DFT (r2SCAN) gives the amorphous HfO₂–largely disordered AlPt interface (remark: a learned potential made the glass; this method failed its lab check) an effective work function of 3.727 eV.
r2SCAN+rVV10 predicts that CuTe(001) on top of Sb₂Se₃(101) has a shortest interatomic distance across the interface of 3.56 Å and a dipole-induced potential shift at the interface of -0.12 eV.
HSE06 with r2SCAN's spin-orbit shift gives the 2D heterostructure ZrSSe/HfSe₂ a computed band gap Eg of HfSe₂ of 1.132 eV and a computed band gap Eg of ZrSSe of 1.376 eV.
r2SCAN with HSE06 band edges gives PtSn on AlGaN2(10-10) (remark: this method failed its lab check) an n-type Schottky barrier height of 2.21 eV and a p-type Schottky barrier height of 1.97 eV.
r2SCAN+rVV10 gives YCu₅(11-21) on top of RbTbSe₂(10-14) (remark: this method failed a lab check: work of separation) a work of separation per unit area of 1.14 J m⁻².
HSE06+SOC predicts that the In₀.₈₇₅Ga₀.₁₂₅As₀.₆₂₅Sb₀.₃₇₅/Al₀.₅In₀.₅Sb heterojunction on a (001) InP₀.₃₇₅Sb₀.₆₂₅ substrate (remark: a layer has next to no gap) has an Ec(In₀.₅Al₀.₅Sb) - Ec(In₀.₈₇₅Ga₀.₁₂₅As₀.₆₂₅Sb₀.₃₇₅) of 1.140 eV, an Ev(In₀.₈₇₅Ga₀.₁₂₅As₀.₆₂₅Sb₀.₃₇₅) - Ev(In₀.₅Al₀.₅Sb) of -0.021 eV, a computed band gap Eg of In₀.₈₇₅Ga₀.₁₂₅As₀.₆₂₅Sb₀.₃₇₅ of -0.084 eV and a computed band gap Eg of Al0.5In0.5Sb of 1.035 eV.
r2SCAN+rVV10 gives Mo(110) on B-terminated VB₂(0001) an interfacial distance of 1.70 Å.
DFT (r2SCAN) predicts that Al_Si at the Ti₃SiC₂(0001)/4H-SiC(0001) interface (3.05×10¹⁴ atoms/cm²) (remark: a lone dopant may differ; an idealized interface; this method failed its lab check on Si and Ge) has an electron Schottky barrier height shift, doped minus undoped of 1.06 eV.
r2SCAN with HSE06 band edges gives YB12 on AlN(10-10) (remark: this method failed its lab check) an n-type Schottky barrier height of 2.20 eV and a p-type Schottky barrier height of 3.41 eV.
r2SCAN+rVV10 with HSE06 band edges gives Cmc21 K2S3(100) on R-3m CdCl2(0001) an Ev(K₂S₃) - Ev(CdCl₂) of 3.48 eV and an Ec(K₂S₃) - Ec(CdCl₂) of 0.98 eV.
r2SCAN+rVV10 predicts that Ba₄As₂O(001) on top of SiC(110) [F-43m] has a work of separation per unit area of 1.10 J m⁻², a shortest interatomic distance across the interface of 2.45 Å and a dipole-induced potential shift at the interface of -2.44 eV.
a dielectric-dependent hybrid+SOC predicts that the β-AlGa0.75In0.25O3/β-Ga0.75Al1.25O3 heterojunction on a (010) β-Ga0.75Al1.25O3 substrate has an Ec(β-Ga0.75Al1.25O3) - Ec(β-AlGa0.75In0.25O3) of 0.789 eV, a computed band gap Eg of β-AlGa0.75In0.25O3 of 5.961 eV and a computed band gap Eg of β-Ga0.75Al1.25O3 of 6.737 eV.